r²SCAN with half a core hole gives an O atom (neighbours Ga at 1.85 Å (which has 4 O), Zn at 1.87 Å (3 O), Zn at 1.97 Å (4 O)) in underdense amorphous InGaZnO₄ of density 5.53 g/cm³ (pristine, quenched model 3, 1 eV broadening, energies calibrated against the measured ZnO peak) (remark: such values missed their lab check; a learned potential made the glass) an onset of the O K-edge absorption (where the cross-section reaches 0.25 Mb) of 532.26 eV, a centroid of the O K-edge absorption (over 528 to 548 eV) of 538.99 eV, a peak energy of the O K-edge absorption (1st of 3 peaks) of 534.7 eV, a peak energy of the O K-edge absorption (2nd of 3 peaks) of 538.1 eV and a peak energy of the O K-edge absorption (3rd of 3 peaks) of 542.8 eV.